Computed values

With DFT-PBEsol, we obtain for magnesium oxide (Fm-3m, no. 225) a directional harmonic mean hole mass ⟨1/m_h*⟩⁻¹ of 0.843 m_e, a polycrystalline shear modulus in the Voigt-Reuss-Hill approximation of 125.0 GPa, a VRH-averaged elastic modulus E of 296.5 GPa, an elastic stiffness constant C11 of 292.0 GPa and an elastic stiffness constant C12 of 90.36 GPa. As measured, it has a shear modulus of 128 GPa (cubic, polycrystal, 293 K), a Young's modulus of 320 GPa (cubic), a C11 of 289.2 GPa (rock-salt, single crystal, 293 K) and a C12 of 96.5 GPa (rock salt, single crystal, 293 K).

Calculations on zinc blende cadmium sulfide (F-43m, no. 216) with DFT-PBEsol yield a directional harmonic mean hole mass ⟨1/m_h*⟩⁻¹ of 0.264 m_e, a polycrystalline shear modulus in the Voigt-Reuss-Hill approximation of 17.50 GPa, a VRH-averaged elastic modulus E of 47.95 GPa, an elastic stiffness constant C11 of 74.33 GPa and an elastic stiffness constant C12 of 55.07 GPa. Measurements on CdS (P63mc) find a Young's modulus of 42 GPa. Measurements on CdS (hexagonal, P63mc) find a shear modulus of 15 GPa (polycrystal, 293 K). Measurements on CdS (wurtzite, zincblende) find a hole mass of 0.8 m_e (300 K).

With DFT-PBEsol, we obtain for zinc-blende ZnS (F-43m) (+3% uniaxial strain along [001], other dimensions held) a directional harmonic mean hole mass ⟨1/m_h*⟩⁻¹ of 0.359 m_e, an E_strain of 5.197 meV/atom and a uniaxial tensile stress (negative in compression) of 3.108 GPa. When unstrained ZnS (zincblende, F-43m) is measured, the hole mass is 0.59 m_e (300 K).

Calculations on 2H-germanium carbide (at 3 GPa) with GFN1-xTB (tight binding) yield a directional harmonic mean hole mass ⟨1/m_h*⟩⁻¹ of 0.596 m_e.

Calculations on cubic aluminum arsenide (at 6 GPa) with PBE+D3 yield a directional harmonic mean hole mass ⟨1/m_h*⟩⁻¹ of 0.262 m_e.

Calculations on Na3VSe4 (I-43m) with DFT-r2SCAN yield a directional harmonic mean hole mass ⟨1/m_h*⟩⁻¹ of 0.597 m_e.

Calculations on GaAlSb2 (P-4m2) (+2.4% biaxial strain in the (001) plane, other dimensions held) with rSCAN yield a directional harmonic mean hole mass ⟨1/m_h*⟩⁻¹ of 0.092 m_e, an E_strain of 12.39 meV/atom and a half-trace of the in-plane stress tensor (compression negative) of 2.745 GPa.

Calculations on InGaAlP3 (P3m1) with DFT-r2SCAN yield a directional harmonic mean hole mass ⟨1/m_h*⟩⁻¹ of 0.274 m_e.

Calculations on BaMg2Sb2 (barium magnesium antimonide) (P-3m1, no. 164) with LDA (VWN) yield a directional harmonic mean hole mass ⟨1/m_h*⟩⁻¹ of 0.221 m_e.

With DFT-PBEsol, we obtain for Cd2PbS3 (cadmium lead sulfide) (I-4m2, no. 119) (remark: doubtful) a directional harmonic mean hole mass ⟨1/m_h*⟩⁻¹ of 0.491 m_e.

With LAK, we obtain for ordered Al0.5In0.5Sb (P-4m2, no. 115) a directional harmonic mean hole mass ⟨1/m_h*⟩⁻¹ of 0.112 m_e and an E_mix (ref. AlSb and InSb, both F-43m) of 13.84 meV/atom.

Calculations on GaAlP2 (P-4m2) with WC yield a directional harmonic mean hole mass ⟨1/m_h*⟩⁻¹ of 0.276 m_e.

Calculations on Ga2AlNP2 (Imm2) with RPBE yield a directional harmonic mean hole mass ⟨1/m_h*⟩⁻¹ of 0.248 m_e.

Calculations on antifluorite Li2Se (Fm-3m) (+1.6% uniaxial strain along [001]) with DFT-PBEsol yield a directional harmonic mean hole mass ⟨1/m_h*⟩⁻¹ of 0.561 m_e, a polycrystalline shear modulus in the Voigt-Reuss-Hill approximation of 26.52 GPa, a VRH-averaged elastic modulus E of 63.12 GPa, an E_strain of 0.823 meV/atom and a uniaxial tensile stress (negative in compression) of 0.965 GPa.

With DFT (LDA), we obtain for zinc blende ZnO (-1.2% uniaxial strain along [110]) a directional harmonic mean hole mass ⟨1/m_h*⟩⁻¹ of 0.352 m_e, an E_strain of 0.589 meV/atom and a uniaxial tensile stress (negative in compression) of -1.366 GPa. When unstrained ZnO (wurtzite, P63mc) is measured, the hole mass is 0.59 m_e.

Calculations on antifluorite rubidium selenide (-2.25% biaxial strain in the (001) plane) with revTPSS (remark: doubtful) yield a directional harmonic mean hole mass ⟨1/m_h*⟩⁻¹ of 2.476 m_e.